Crystal & Symmetry & Functional & Refractive index at long wavelengths & Electronic permittivity & Refractive index at 589 nm & Birefringence at long wavelengths & Birefringence at 589 nm & Abbe number \\
\hline
BaMn(PO$_{4}$)$_{2}$ & P$\bar{3}$ & r²SCAN+U shifted to the HSE06 gap & 1.91 & 3.66 & 1.99 & 0.021 & 0.025 & 15 \\